## PbBi intermetallic in #123, (110) biaxial strain, ε = -2%
DFT-PBE results
D_calc: 10.75 g/cm³

## Zr2HfGeO8 in #25
DFT-PBE results
D_calc: 6.905 g/cm³
mean NN distance: 2.018 Å
lattice parameter along the a axis: 3.541 Å
b-axis lattice constant: 3.557 Å
lattice constant c: 10.72 Å
mean bond length between the Ge site and its 4 nearest neighbours: 1.981 Å